Simulation summary

When neutral In_i in Y4Ni2InSn4 in P-1 (33-atom cell, chemical potentials of the pure elements) is calculated with HSE06 (remark: doubtful: it includes the strain energy of another functional's geometry), the defect formation energy is 1.8 eV.
We ran mBEEF on neutral Vac_S in Pb2STe in P-1 (32-atom cell, chemical potentials of the pure elements) (remark: doubtful: it includes the strain energy of another functional's geometry) and found that its defect formation energy is 2.0 eV.
We ran r²SCAN+SOC on neutral Vac_Zn (8-fold site) in Hf5Zn3 in P4/mmm (32-atom cell, Hf-rich growth conditions) (remark: doubtful: it includes the strain energy of another functional's geometry) and found that its defect formation energy is 1.2 eV.
When neutral Te_S (site 1 of 2) in Hf3S5Te in P31m (27-atom cell, chemical potentials of the pure elements) is calculated with r²SCAN+D3(BJ)-ATM, the defect formation energy is 1.5 eV.
When neutral Vac_Se (site 1 of 3) in a sheet of WMoSSe3 (36-atom cell, chemical potentials of the pure elements) is calculated with HSE06, the defect formation energy is 2.7 eV.
We ran MS2 on neutral Se_i in Pb8S5Se3 in Pmm2 (32-atom cell, chemical potentials of the pure elements) (remark: doubtful: it includes the strain energy of another functional's geometry) and found that its defect formation energy is 1.4 eV.
We ran r²SCAN+D3(BJ)-ATM on neutral H_i in MgBiO3 in R-3 (70-atom cell, chemical potentials of the pure elements) and found that its defect formation energy is -0.8 eV.
When neutral W_Mo in W2MoAl3N6 in P3m1 (48-atom cell, chemical potentials of the pure elements) is calculated with r²SCAN+rVV10 (remark: doubtful: the cells may differ in a second way, such as a distortion that only some of them made, so their differences needn't come from the stated change), the defect formation energy is 0.0 eV.
We ran optB88-vdW on neutral Sc_Lu in YLuSc2O6 in R3 (40-atom cell, chemical potentials of the pure elements) (remark: doubtful: it includes the strain energy of another functional's geometry) and found that its defect formation energy is 0.1 eV.
We ran PET-OMat-S (machine-learned potential) on neutral Sr_i in Sr6AuN in C2/m (32-atom cell, chemical potentials of the pure elements) and found that its defect formation energy is 1.4 eV.
When neutral He_i in MgRh4Al3 in P4/mmm (32-atom cell, chemical potentials of the pure elements) is calculated with r2SCAN, the defect formation energy is 5.1 eV.
When neutral Vac_Sr (site 1 of 2) in Sr4N2BrI in R-3m (32-atom cell, chemical potentials of the pure elements) is calculated with LDA (remark: doubtful: it includes the strain energy of another functional's geometry), the defect formation energy is 5.4 eV.